According to TASK, a Si dangling bond (backed by three Si, a centre of the Pb family) with added O near the interface of Si(001)/SiO₂ interface, model 3 (0.9 Å into the Si from interface 1) (remark: one site in one model; shallow levels aren't counted; a lower structure may be missing; the passivant also bonds to other atoms; includes a wider rearrangement of the stack; its rebonding leaves an atom further out short of a bond) has a preferred charge state for a Fermi level at the Si valence-band edge of 0.00 e and a thermodynamically stable charge state for E_F at the Si CBM of -1 e.